{"compound": "cristobalite-like germanium(IV) selenide", "space_group": "I-42d", "system": "substitutional Co impurity at the Ge site", "method": "r2SCAN+rVV10", "remark": "this charge state isn't settled", "Bader charge of the Co atom in charge state +1 [e]": 0.53, "Bader charge of the Co atom in charge state 0 [e]": 0.68, "Bader charge of the Co atom in charge state -1 [e]": 0.78}
{"compound": "ordered GeSe0.75S0.25", "space_group": "P-1", "system": "Co in an interstitial position, ordered alloy", "method": "r2SCAN+rVV10", "remark": "this charge state isn't settled", "Bader charge of the Co atom in charge state +2 [e]": 0.39}